DFT results

compound  space group  case  theory  result
Ti6PtIn  Pm-3  neutral O at an interstitial site (O_{i}), 32 atoms per supercell  r2SCAN meta-GGA  density of states N(E) averaged over approximately E_F ± 0.4 eV 1.027 states/eV per atom
AgAl4  I4/m  Ni substituting for Al (site 1 of 2), 1 in 32  r2SCAN meta-GGA  density of states N(E) averaged over approximately E_F ± 0.4 eV 0.324 states/eV per atom
TaIr  Pmma  -  vdW-DF3-opt2  density of states N(E) averaged over approximately E_F ± 0.4 eV 0.779 states/eV per atom
ZrCoSiGe  R3m  As at the Si position (As_{Si}), doped with 12.5% arsenic  DFT-LDA  density of states N(E) averaged over approximately E_F ± 0.4 eV 0.564 states/eV per atom
ZrNi5Si  P4/mmm  Fe at the Ni position (Fe_{Ni}) (12-fold site), on 1 of 20 sublattice sites  r2SCAN meta-GGA  density of states N(E) averaged over approximately E_F ± 0.4 eV 0.352 states/eV per atom
TaSn4Se10  P-3m1  As at the Se position (As_{Se}) (site 2 of 5), on 1 of 30 sublattice sites  rVV10  density of states N(E) averaged over approximately E_F ± 0.4 eV 0.356 states/eV per atom
In2AlN2As  P3m1  -  MGGAC  density of states N(E) averaged over approximately E_F ± 0.4 eV 0.066 states/eV per atom
SnGe11Si4  P1  neutral Si vacancy (site 2 of 4), 32-atom cell  GGA-PBEsol  density of states N(E) averaged over approximately E_F ± 0.4 eV 0.184 states/eV per atom
La3Pt2NiZn3  P-62m  neutral Pt on the Zn site (Pt_{Zn}), 27 atoms per supercell  HSE06 hybrid DFT  density of states N(E) averaged over approximately E_F ± 0.4 eV 0.534 states/eV per atom
Y3Au2Al  P4/mmm  neutral Al vacancy defect (Vac_{Al}), 24 atoms per supercell  TM  density of states N(E) averaged over approximately E_F ± 0.4 eV 0.749 states/eV per atom
Pd2Sn4Sb  R-3m  neutral Sb on the Pd site (Sb_{Pd}), 28 atoms per supercell  GGA-PBEsol  density of states N(E) averaged over approximately E_F ± 0.4 eV 0.429 states/eV per atom
Sc4Ga3Ge  Pmm2  Sn substituting for Ga (site 1 of 3), 1 in 12  r2SCAN meta-GGA  density of states N(E) averaged over approximately E_F ± 0.4 eV 0.654 states/eV per atom
Ca2Pt7ZnP3  I-4m2  Au at the Pt position (Au_{Pt}) (site 1 of 4), on 1 of 14 sublattice sites  HSE06 hybrid DFT  density of states N(E) averaged over approximately E_F ± 0.4 eV 0.245 states/eV per atom
FePd3  C2/m  Ag at the Pd position (Ag_{Pd}) (site 3 of 3), on 1 of 24 sublattice sites  AM05  density of states N(E) averaged over approximately E_F ± 0.4 eV 0.868 states/eV per atom; spin polarisation in the vicinity of the Fermi level -43.79 %; net spin magnetization integrated over the cell 32.99 μ_B; largest single-site spin moment (m_max) 3.334 μ_B
Hf2BN  Cmcm  -  r2SCAN meta-GGA  density of states N(E) averaged over approximately E_F ± 0.4 eV 0.284 states/eV per atom
TaNbAgS4  -  atomically thin sheet  r2SCAN+SOC  density of states N(E) averaged over approximately E_F ± 0.4 eV 0.391 states/eV per atom
Sc3ZrSb2  P-4m2  -  vdW-DF3-opt2  density of states N(E) averaged over approximately E_F ± 0.4 eV 0.884 states/eV per atom
Au  Im-3m  -  HSE03  density of states N(E) averaged over approximately E_F ± 0.4 eV 0.246 states/eV per atom
BaCaZnIn  F-43m  -  TM  density of states N(E) averaged over approximately E_F ± 0.4 eV 0.750 states/eV per atom
γ-Ti3O5  C2/c  B substituting for O (site 1 of 3), 1 in 20  r2SCAN meta-GGA  density of states N(E) averaged over approximately E_F ± 0.4 eV 0.505 states/eV per atom
Mo3Co  Pm-3n  Pd at the Co position (Pd_{Co}), on 1 of 8 sublattice sites  r2SCAN meta-GGA  density of states N(E) averaged over approximately E_F ± 0.4 eV 0.874 states/eV per atom; spin polarisation in the vicinity of the Fermi level -16.62 %; net spin magnetization integrated over the cell 15.59 μ_B; largest single-site spin moment (m_max) 1.712 μ_B
L10 VIr  -  Al at the vanadium position (Al_{V}), on 1 of 16 sublattice sites  GGA-PBEsol  density of states N(E) averaged over approximately E_F ± 0.4 eV 1.013 states/eV per atom
HfMoPt4Si6  Pm  -  r2SCAN meta-GGA  density of states N(E) averaged over approximately E_F ± 0.4 eV 0.260 states/eV per atom
MoCoGe  Pnma  -  GGA-PBEsol  density of states N(E) averaged over approximately E_F ± 0.4 eV 0.923 states/eV per atom